Calculated properties

Calculations on tetragonal Hg2ZnSeTe2 [I-4m2, No. 119] with rSCAN (remark: doubtful: it includes the strain energy of another functional's geometry) yield a formation energy per atom of -0.3 eV/atom.